Calculated properties

ωB97X-D3(BJ) run on gas-phase protolysis transition state [MoF₆···CH₃C(O)OH]‡ leading to Mo(CH₃C(O)O)F₅ + HF, on the singlet surface finished: interatomic distance R(Mo-F) of the cleaving bond = 2.80 Å, Mayer bond order of the breaking Mo–F bond = 0.21, interatomic distance R(H-O) of the cleaving bond = 1.61 Å, Mayer bond order of the breaking H–O bond = 0.12, Mo-O distance (forming bond) = 1.89 Å, BO_Mayer(Mo–O) of the forming bond = 0.90
ωB97X-D3(BJ) run on gas-phase reaction MoOF₄ + (CH₃)₂NNH₂ → MoO(CH₃N(CH₃)NH)F₃ + HF finished: reacting Mo-F bond length in reactant 1 = 1.84 Å, Mayer bond order of the first reactant's reacting molybdenum–fluorine bond = 0.90, Mo partial charge in the first reactant (Hirshfeld scheme) = 1.13 e, second reactant's reacting H–N bond length = 1.01 Å, Mayer bond order of the second reactant's reacting hydrogen–nitrogen bond = 0.99
ωB97X-V run on intermediate in the gas-phase ligand-exchange reaction MoOF₄ + Al(C₂H₅)₃ → MoO(C₂H₅)F₃ + Al(C₂H₅)₂F, in the singlet state, with the new bonds and those yet to be cleaved finished: Mo-F bond length (bond that breaks during the reaction) = 2.05 Å, Mayer bond index of the Mo-F bond that the reaction cleaves = 0.42, Al-C bond length (bond that breaks during the reaction) = 2.14 Å, Mayer bond index of the Al-C bond that the reaction cleaves = 0.48, Mo–C distance (bond formed in the reaction) = 2.49 Å, Mayer bond index of the Mo-C bond that the reaction creates = 0.58